Computed values

According to DFT-r2SCAN, B on Si's site next to Mg on Si's site in 4H-SiC [P63mc] (on the quasi-cubic site of Si and the quasi-cubic site of Si, net spin 2 μB at charge -1 and 1 μB at charge -2) (remark: the spin is unsure) has a generalised configuration coordinate offset ΔQ between the -1 and -2 charge states of 0.62 amu^½ Å and a maximum atomic displacement between charge states -1 and -2 of 0.05 Å.
At the DFT-r2SCAN level, an O atom (bonded to 1 In and 2 Zn; to 1 In and 3 Zn without the defect; 3.62 Å from the defect) at an O vacancy (charge +2; the missing O was bonded to 4 Zn; nearest metals Zn at 1.5 Å, Zn at 1.9 Å, Zn at 2.8 Å, Zn at 2.9 Å and Zn at 3.0 Å) in amorphous In-Zn oxide (In:Zn = 1:3) (remark: such values missed their lab check; a learned potential made the glass; includes a lasting rearrangement of the glass; the sign means little, as η is near 1) shows a ¹⁷O quadrupolar coupling constant C_Q of -3.59 MHz and an asymmetry parameter η of the electric field gradient tensor of 0.92.
According to PBEsol ΔSCF on r²SCAN+rVV10 geometries, a C atom (in C4H12N2Si; bonded to 2 H and N) of the adsorbed product of the step N-SiH(NMe2)2* + H → N-SiH(NMe2)(NMeCH2)* + H2 (earlier: SiH(NMe2)3 binds at N-H and loses NMe2 as HNMe2) on β-Si3N4(0001) with 6.0 NH2 and 6.0 NH per nm² (coverage 0.67 per nm²) (remark: not checked against measurements; the product may have lower forms; less sure, as electrons probably drifted into a level that the hole pulls down; about the mean of a spin-split line) has a C 1s BE shift relative to C coordinated to 3 H and one N in tris(dimethylamino)silane (TDMAS) vapor of -2.45 eV.
At the r²SCAN ΔSCF on r²SCAN+rVV10 geometries level, a surface Ga atom (bonded to 3 As, and to C of the adsorbate; 0.3 Å below the adsorbate-free surface's top heavy atom) beside intact adsorbed AlMe3 on bare GaAs(110) (coverage 0.74 per nm²) (remark: its lab check passed, but had no case like this; its calibration, in a metal, may not carry over) shows a Ga 2p3/2 core-level binding energy (CLBE, from the surface's pre-adsorption vacuum level, aligned to one measured peak) of 1121.46 eV.